Simulation summary

Crystal; Space group; System; Method; Remark; Result; lab value
ZrSnO4; Pmn21, No. 31; in the TiSnO4 lattice; DFT-PBEsol; doubtful: a control may not isolate what it is meant to, or may not be quite as described; theoretical E_gap 3.22 eV; -
wurtzite boron phosphide; -; -; DFT (LDA); -; "Voigt–Reuss–Hill shear modulus 162.5 GPa; modulus of elasticity (Hill average) 370.6 GPa; energy relative to the P-6m2 phase -542.3 meV/atom; Hill-averaged Poisson ratio 0.140; H_V (empirical estimate) 24.54 GPa"; BP (F-43m): shear modulus = 136 GPa, Young's modulus = 324 GPa, Poisson's ratio = 0.19, Knoop hardness = 3600 kgf/mm²
Ba3N; P63/mcm, No. 193; -0.5% uniaxial deformation along [0001]; PBE+D3; -; "density of states N(E) averaged over approximately E_F ± 0.2 eV 0.709 states/eV per atom; E_strained − E_unstrained 0.144 meV/atom; uniaxial stress σ (positive in tension) -0.257 GPa"; -
CoNiSSe; P-6m2, No. 187; -; DFT-PBE; -; cell volume per atom 14.0 A^3/atom; -
Sc2YN3; Immm, No. 71; in the Sc2InN3 lattice; PET-OMat-S (machine-learned potential); -; lowest zone-centre optic mode frequency (negative when imaginary) 197.7 cm-1; -
Zn6S5Te; P3m1, No. 156; -; LAK; -; electron effective mass m* 0.22 m_0; -
InAl2N3; Cm; +3% biaxial strain in the (010) plane; PBE+D3(BJ); -; theoretical E_gap 1.25 eV; -
Hf2TaNbN4; P3m1, No. 156; P3m1 ordering, 10% unlike pairs; DFT (r2SCAN); -; cell volume per atom 11.1 A^3/atom; -